[ωB97M-V//r2SCAN+rVV10] methylated amorphous SiO2 (a model of SiOCH), with 2.8 Si-CH3 and 1.4 OH per nm², carrying the product of O-H* + RuCp2 → O-Ru(C5H5)* + CpH, H2 adsorbed, 1.45 nm² cell (remark: not checked against measurements; one patch of a glass that a learned potential made; the slab may have a lower form): molecular adsorption energy, E(surface + molecule) − E(surface) − E(molecule) = -0.46 eV
[optB88-vdW//r2SCAN+rVV10] pristine Ru(0001), tetrakis(dimethylamido)hafnium adsorbed on a full inhibitor layer of 2,2,6,6-tetramethyl-3,5-heptanedione (enol) (bound by Hthd → C11H19O2* + ½ H2; 1.9 per nm²), less one molecule per cell,, 1.57 nm² cell (remark: not checked against measurements): molecular adsorption energy, E(surface + molecule) − E(surface) − E(molecule) = -1.38 eV
[r2SCAN+rVV10] amorphous TiO2 with 4.1 OH per nm², MoO2Cl2 adsorbed on a full inhibitor layer of ethanol (bound by EtOH + OH* → C2H5O* + H2O; 4.1 per nm²), 1.46 nm² cell (remark: not checked against measurements; one patch of a glass that a learned potential made): molecular adsorption energy, E(surface + molecule) − E(surface) − E(molecule) = -1.10 eV
[HSE06-D3(BJ)//r2SCAN+rVV10] amorphous Si3N4 with 4.3 NH2 and 4.3 NH per nm², tricarbonyl(trimethylenemethane)ruthenium adsorbed on a full inhibitor layer of benzotriazole (bound by benzotriazole + NH2* → C6H4N3* + NH3; 3.4 per nm²), less one molecule per cell,, 1.16 nm² cell (remark: not checked against measurements; one patch of a glass that a learned potential made; the slab has a lower form): molecular adsorption energy, E(surface + molecule) − E(surface) − E(molecule) = -0.75 eV
[rev-vdW-DF2//r2SCAN+rVV10] bare Cu(111), tetrakis(dimethylamido)zirconium adsorbed on a full inhibitor layer of acetic acid (bound by AcOH → C2H3O2* + ½ H2; 6.7 per nm²), 1.48 nm² cell (remark: not checked against measurements): molecular adsorption energy, E(surface + molecule) − E(surface) − E(molecule) = -0.48 eV
[r2SCAN+rVV10] bare TiN(100) surface, tricarbonyl(trimethylenemethane)ruthenium adsorbed on a full inhibitor layer of N,N-dimethylaniline (bound by PhNMe2 → C8H10N* + ½ H2; 2.2 per nm²), 1.78 nm² cell (remark: not checked against measurements; its electronic state is in doubt): molecular adsorption energy, E(surface + molecule) − E(surface) − E(molecule) = -0.59 eV
[optB88-vdW//r2SCAN+rVV10] bare W(110), MoOCl4 adsorbed on a full inhibitor layer of acetic acid (bound by AcOH → C2H3O2* + ½ H2; 7.4 per nm²), 1.48 nm² cell (remark: not checked against measurements; the adsorbed precursor is ionized, so this holds only at about one per cell): molecular adsorption energy, E(surface + molecule) − E(surface) − E(molecule) = -2.08 eV
[r2SCAN+rVV10] amorphous HfO2 with 6.7 OH/nm², tetrakis(dimethylamido)hafnium adsorbed on a full inhibitor layer of methoxytrimethylsilane (bound by SiMe3(OMe) + H* → SiC3H9* + CH4O; 2.5 per nm²), 1.19 nm² cell (remark: not checked against measurements; one patch of a glass that a learned potential made): molecular adsorption energy, E(surface + molecule) − E(surface) − E(molecule) = -0.89 eV
[rev-vdW-DF2//r2SCAN+rVV10] pristine Mo(110), Mo(CO)6 adsorbed on a full inhibitor layer of butanethiol (bound by BuSH → C4H9S* + ½ H2; 5.9 per nm²), less one molecule per cell,, 1.54 nm² cell (remark: not checked against measurements): molecular adsorption energy, E(surface + molecule) − E(surface) − E(molecule) = -0.27 eV
[HSE06-D3(BJ)//r2SCAN+rVV10] amorphous Al2O3 with 7.2 OH per nm², methanethiol adsorbed, 1.11 nm² cell (remark: not checked against measurements; one patch of a glass that a learned potential made; the slab has a lower form): molecular adsorption energy, E(surface + molecule) − E(surface) − E(molecule) = -0.83 eV